PBEsol+DMFT predicts that the Ta4NiP(101) surface (P4/mcc) (d_slab = 3.8 Å) has a max. long-lived d moment (PM state) of 0.053 μ_B, a largest instantaneous d-shell moment m_inst of 1.056 μ_B and an effective mass enhancement of 1.039.
PBEsol+DMFT predicts that the CoPdNi2(100) surface (I-4m2) (d_slab = 7.1 Å) has a max. long-lived d moment (PM state) of 1.799 μ_B and a largest instantaneous d-shell moment m_inst of 1.936 μ_B.
PBEsol+DMFT gives the Ti2Pd2Sn(0001) surface (R-3m) (d_slab = 4.7 Å) a max. long-lived d moment (PM state) of 0.469 μ_B, a largest instantaneous d-shell moment m_inst of 1.709 μ_B and an effective mass enhancement of 1.326.
PBEsol+DMFT gives Al substituting for Fe in Heusler FeCo2Ge (Fm-3m) (1 in 8) a max. long-lived d moment (PM state) of 2.563 μ_B and a largest instantaneous d-shell moment m_inst of 2.752 μ_B.
PBEsol+DMFT gives CoCu6Al (R-3m) a max. long-lived d moment (PM state) of 1.314 μ_B, a largest instantaneous d-shell moment m_inst of 1.696 μ_B and an effective mass enhancement of 3.592.
PBEsol+DMFT gives manganese-site iron (Fe_Mn) in MnHg3Se4 (P-43m) (1-in-4 replacement) a max. long-lived d moment (PM state) of 4.537 μ_B and a largest instantaneous d-shell moment m_inst of 4.579 μ_B.
PBEsol+DMFT predicts that the Fe2Pt3Al(010) surface (Cmmm) (d_slab = 5.8 Å) has a max. long-lived d moment (PM state) of 2.890 μ_B and a largest instantaneous d-shell moment m_inst of 3.011 μ_B.
PBEsol+DMFT gives a 2D form of TiGeTe6 (C2/m) (1 ML) a max. long-lived d moment (PM state) of 0.036 μ_B and a largest instantaneous d-shell moment m_inst of 1.571 μ_B.
PBEsol+DMFT predicts that oxygen-site nitrogen (N_O) (3-fold site) in NaNiAsO4 (R-3) (1-in-24 replacement) has a max. long-lived d moment (PM state) of 1.871 μ_B and a largest instantaneous d-shell moment m_inst of 1.906 μ_B.
PBEsol+DMFT gives neutral antisite titanium on the zinc sublattice (Ti_Zn) in Ti2NbZn (I4/mmm) (supercell of 36 atoms) a max. long-lived d moment (PM state) of 0.299 μ_B and a largest instantaneous d-shell moment m_inst of 1.772 μ_B.
PBEsol+DMFT gives CaV2O5 (Pmmn) a max. long-lived d moment (PM state) of 0.990 μ_B and a largest instantaneous d-shell moment m_inst of 1.577 μ_B.
PBEsol+DMFT gives aluminum-site silicon (Si_Al) (4-fold site) in RuPtAl4 (R-3m) (1-in-16 replacement) a max. long-lived d moment (PM state) of 0.040 μ_B and a largest instantaneous d-shell moment m_inst of 1.351 μ_B.
PBEsol+DMFT gives a (0001) film of Ti6Bi2N (about 14 Å thick (on the ordered crystal's own axes), with Sc for the outermost Bi) a max. long-lived d moment (PM state) of 0.477 μ_B, a largest instantaneous d-shell moment m_inst of 1.711 μ_B and an effective mass enhancement of 1.366.
PBEsol+DMFT gives MoPt (P4/mmm) a max. long-lived d moment (PM state) of 0.108 μ_B, a largest instantaneous d-shell moment m_inst of 1.772 μ_B and an effective mass enhancement of 1.105.
PBEsol+DMFT predicts that HfCoSi (Pnma) has a max. long-lived d moment (PM state) of 0.173 μ_B and a largest instantaneous d-shell moment m_inst of 1.405 μ_B.
PBEsol+DMFT gives vanadium diselenide (Cmce) a max. long-lived d moment (PM state) of 0.650 μ_B, a largest instantaneous d-shell moment m_inst of 1.889 μ_B and an effective mass enhancement of 1.693.
PBEsol+DMFT predicts that nitrogen-site fluorine (F_N) in TiZrCN (R3m) (1-in-7 replacement) has a max. long-lived d moment (PM state) of 0.066 μ_B and a largest instantaneous d-shell moment m_inst of 1.492 μ_B.
PBEsol+DMFT predicts that the Sr2Cu2CoO2Se2(100) surface (I4/mmm) (d_slab = 7.8 Å) has a max. long-lived d moment (PM state) of 2.688 μ_B and a largest instantaneous d-shell moment m_inst of 2.744 μ_B.
PBEsol+DMFT predicts that PdPb2 (I4/mcm) has a max. long-lived d moment (PM state) of 0.019 μ_B, a largest instantaneous d-shell moment m_inst of 0.668 μ_B and an effective mass enhancement of 1.008.
PBEsol+DMFT predicts that neutral antisite tantalum on the vanadium sublattice (Ta_V) in Ta3VN4 (P-6m2) (supercell of 32 atoms) has a max. long-lived d moment (PM state) of 0.032 μ_B and a largest instantaneous d-shell moment m_inst of 1.677 μ_B.
PBEsol+DMFT gives germanium-site chromium (Cr_Ge) in stannite CZGS (I-42m) (1-in-5 replacement) a max. long-lived d moment (PM state) of 2.439 μ_B and a largest instantaneous d-shell moment m_inst of 2.835 μ_B.
PBEsol+DMFT predicts that a neutral Pt vacancy (site 2 of 4) in La2MnPt9 (P4/mmm) (24-atom cell) has a max. long-lived d moment (PM state) of 4.015 μ_B and a largest instantaneous d-shell moment m_inst of 4.105 μ_B.
PBEsol+DMFT predicts that the MnIr5(010) surface (Cmmm) (d_slab = 17.0 Å) has a max. long-lived d moment (PM state) of 1.829 μ_B, a largest instantaneous d-shell moment m_inst of 2.637 μ_B and an effective mass enhancement of 2.059.
PBEsol+DMFT predicts that a neutral vacant antimony site (Va_Sb) in Ca2Pd3Sb2 (C2/m) (supercell of 28 atoms) has a max. long-lived d moment (PM state) of 0.015 μ_B and a largest instantaneous d-shell moment m_inst of 0.617 μ_B.